Task: estimate the ωB97M-V//r2SCAN+rVV10 with a CCSD(T) cluster correction result for the etch step (*O)2SiF2 + HF(g) + NH3(g) → (*O)SiF3 + *OH + NH3(g) (HF breaking the Si-O back bond, with NH3 as the proton's relay) on OH-covered amorphous SiO2 (4.1 nm⁻²) (at a site where one Si atom starts bonded to F at 1.58, F at 1.58, O at 1.59, O at 1.61 Å, 1.45 nm² cell) (remark: r2SCAN+rVV10 missed its lab check on barriers; a barrierless path may exist; a better way to the gas may need less; a higher saddle may lie on the way; one patch of a glass that a learned potential made; one site of one small amorphous model; the reference surface relaxed to a lower form; the saddle covers only a later part of the step; the surface is metastable, as it has a lower form).
Answer: overall energy barrier, desorption included (largest energy rise from any state to any later state) 1.45 eV

Q: What does DD-r2SCAN give for Ag on Zr's site in monoclinic ZrO2 (P21/c) (net spin 0 μB at charge +1 and 1 μB at charge 0) (remark: the same atoms are lower as another defect; the spin is unsure; one charge is never the lowest (negative U); one vibration describes it poorly; from an extrapolated curve; such values missed their lab check)?
A: The dimensionless Huang–Rhys coupling constant S for the defect relaxing in charge state +1 from its charge 0 geometry is 52.

Task: estimate the r2SCAN result for Ga solute in TiN (Fm-3m, no. 225) (rich limits set by the pure elements or spontaneous vacancies, ignoring other compounds) (remark: this method missed its lab check).
Answer: activation energy for N-vacancy-mediated diffusion at equilibrium under Ti-rich conditions, referenced to the most stable site 4.10 eV and equilibrium activation energy for diffusion by the N vacancy mechanism, relative to its most stable site (N-rich limit) 10.75 eV

Task: estimate the PBEsol ΔSCF on r2SCAN+rVV10 geometries result for a Ge atom (in Cl2Ge; bonded to 2 Cl, and to Ge of the surface) of reacted GeCl4 (split into Cl2Ge (on Ge) and 2 × Cl (on Ge)) on bare Ge(100), with buckled dimers (p(2×2)) (coverage 0.78 per nm²) (remark: not checked against measurements; a 3p hole stands in for the 3d one; other products may be lower; less sure, as electrons probably drifted into a level that the hole pulls down).
Answer: Ge 3d5/2 BE shift from Ge with 4 bonded Cl neighbors in GeCl4 vapor -4.04 eV

Task: estimate the r2SCAN+rVV10 result for interstitial Ti in zinc-blende CdTe (F-43m).
Answer: shortest Ti–Te separation, defect charge +3 2.74 Å, shortest Ti–Cd separation, defect charge +2 3.08 Å and shortest Ti–Cd separation, defect charge +1 2.99 Å

Task: estimate the HSE06 result for an N dangling bond backed by three Ga, with the N replaced by O, near the Si3N4/polar Al0.25Ga0.75N interfaces (1.0 Å into the Al0.25Ga0.75N from interface 2, the N face, (000-1), of Al0.25Ga0.75N against Si3N4) (remark: one site in one model; shallow levels aren't counted).
Answer: q (E_VBM ≤ EF ≤ E_CBM, Al0.25Ga0.75N) 0.00 e

Task: estimate the DD-PBE0 on HSE06 geometries result for a vacancy–Si defect pair (V_Ga–Si_Ga) in GaAs (charge 0, spin 1, about C1 symmetry, nucleus: As with 3 Ga at 2.43 to 2.46 Å, 3.66 Å from the atom with the most spin) (remark: the ground state is unsure; rough, as it's sensitive to the k-mesh; the isotropic part lacks core polarization).
Answer: ⁷⁵As isotropic hyperfine coupling constant a_iso 98.8 MHz and ⁷⁵As dipolar hyperfine coupling A_dip (A∥ = A_iso + 2A_dip) 10.4 MHz

Q: What does r2SCAN ΔSCF on r2SCAN+rVV10 geometries give for an O atom (in C5CrO5; bonded to C; O-C 1.14 Å; one of 2 alike) of the adsorbed product of the step Cr(CO)6 → Cr(CO)5* + CO on monoclinic HfO2(-111) hydroxylated to 2.3 bridged and 2.3 terminal OH groups/nm² (coverage 0.76 per nm²) (remark: its lab check passed, but had no case like this; the product may have lower forms)?
A: The initial-state contribution to the substrate-referenced oxygen 1s binding-energy shift is 2.83 eV.

Task: estimate the RPBE//rev-vdW-DF2 result for the reaction MoO2(acac)2* → MoO(acac)2* + O* on Mo(321) precovered with 5.4 CH3 per nm² (1.67 nm² cell, acac: acetylacetonate) (remark: the layer rearranges into a higher form than its reference, and a lower one may exist; the barrier may be far too high, as the path may not begin at the reactant's lowest pose; the search may have missed a lower arrangement of the layer).
Answer: transition-state energy relative to the adsorbed reactant 0.90 eV

Task: estimate the PBEsol + Kubo-Greenwood result for silicon atoms randomly occupying aluminum lattice sites in RhAl (Pm-3m, no. 221) (11.8 per 100 lattice sites, or 24% of the Al sites, atoms at rest, averaged over directions) (remark: over 15% unsure, as the sampled cells differ; the extrapolation to zero broadening is over 20% unsure; a cell changed shape, which a film might not allow).
Answer: ρ_res 12.3 μΩ·cm and ρ_res/c (c = defect concentration) 1.0 μΩ cm per % of sites

Q: What does PBEsol on rescaled r2SCAN geometries give for an additional N atom in a-Ru80P20 (in one cell, at the highest saddle of the easiest endless path, with nearby atoms Ru 1.92, Ru 1.92, Ru 1.99, Ru 2.31, Ru 2.45 Å away, without zero-point energy) (remark: not checked against measurements; for H in metallic glasses such barriers are mostly above the measured ones; a learned potential made the glass)?
A: The per-atom permeation barrier relative to gaseous N2 is 1.34 eV and the energy barrier to diffusion E_diff is 1.01 eV.

Task: estimate the BEEF-vdW on rev-vdW-DF2 geometries result for an ordered monolayer of the amine C4H11N (R-NH2 → RNH2*, R = butyl) on bare Ir(111) (4.49 molecules per nm², 2 per cell) (remark: this kind of calculation missed its lab check; such changes were mostly too negative).
Answer: change in work function after coating (Δφ) -3.28 eV

Task: estimate the r2SCAN result for a Zn atom (bonded to 4 O; 2.92 Å from the defect) at an O vacancy with one H 2.1 Å away (charge -1; as H on metal; the missing O was bonded to 2 In and 2 Zn; the metals nearest to the vacant site are Zn at 1.7 Å, In at 2.0 Å, Zn at 2.3 Å, In at 2.6 Å and Zn at 2.6 Å) in amorphous In-Zn mixed oxide with a molar In-to-Zn ratio of 1:3 (remark: such values missed their lab check; a learned potential made the glass; it may ionize in a larger cell; metals trap two of the electrons, and in HSE06 such forms are almost never as stable as charge +1).
Answer: C_Q(⁶⁷Zn) -14.2 MHz and asymmetry parameter of the nuclear quadrupole interaction 0.81

Task: estimate the PBEsol result for perovskite BaTiO3 with 1 Zn for Ti and 2 Ta for Ti in 8 formula units (lowest arrangement found, stress-free, space group Cm, pseudocubic axes a ≤ b ≤ c) (remark: the same calculation in PBEsol on the r2SCAN+rVV10 structure missed its lab check).
Answer: high-frequency dielectric constant along a 5.60, ε∞ (E ∥ b) 5.58 and ε∞ (E ∥ c) 5.58

Q: What does B2GP-PLYP-D3(BJ)//ωB97X-D3(BJ) give for the gas-phase dissociative ionization e⁻ + Se(NMe2) → Se + NMe2⁺ (rearranged) + 2 e⁻ (remark: not checked against measurements)?
A: The thermochemical threshold at 0 K is 8.22 eV.

Q: What does DD-PBE0 on r2SCAN geometries give for Mo interstitial in a-GeS2 (charge 0, mean over cells) (remark: not checked against measurements; a learned potential made the glass; a saddle is unconfirmed; the guest binds to a flaw of the glass in some cells; a lower path may be missing)?
A: The Em for migration 10 Å away from the lowest-energy site is 2.78 eV.